Calculated properties

cubic lead diselenide (PbSe2) (space group Fd-3m)
functional: DFT (r2SCAN)
near-Fermi-level density of states (DOS, window half-width ≈ 0.4 eV): 0.677 states/eV per atom
highest Γ-point phonon frequency of the simulation cell: 171.0 cm⁻¹

hexagonal lanthanum disilicide (LaSi2) (space group P6/mmm)
functional: hybrid DFT (HSE06)
remark: doubtful: it includes the strain energy of another functional's geometry
E_f: -0.66 eV/atom
experimental value: LaSi2 (I41/amd): formation enthalpy = -44.4 kcal/mol, or -0.642 eV/atom (298 K)

tetragonal CuGa3As2Se2 (space group P-4m2)
functional: hybrid DFT (HSE06)
remark: without LO-TO splitting
ω_max(Γ): 282 cm⁻¹

monoclinic BaGeAs2O8 (space group C2/m), -2% biaxial strain parallel to (001)
functional: DFT (r2SCAN)
strain-induced change in total energy: 7.073 meV/atom
half-trace of the in-plane stress tensor (compression negative): -4.152 GPa